Computed values

When Br-substituted InGaZnO4 (R3m, 6.25% of the O sublattice, 3.1×10²¹ cm⁻³) (Ga and Zn on distinct layers, neutral supercell dopants, site coordinated by 1 Ga + 3 Zn, host r2SCAN lattice constants, 3m site symmetry, SOC neglected) is calculated with LAK on r2SCAN geometries (remark: the same calculation in HSE06 missed its lab check; the structure may be peculiar to so small a cell), the computed doping-induced band gap change between the host-like band edges is 0.279 eV. We ran LAK on r2SCAN+rVV10 geometries on Ge-substituted 2H-MoTe2 (P63/mmc, 2.08% of Te replaced, N_Ge = 5.4×10²⁰ cm⁻³) (layered bulk, neutral dopants in a periodic supercell, undoped r2SCAN+rVV10 lattice parameters, without SOC) (remark: not checked against measurements) and found that its computed doping-induced band gap change between the host-like band edges is 0.025 eV.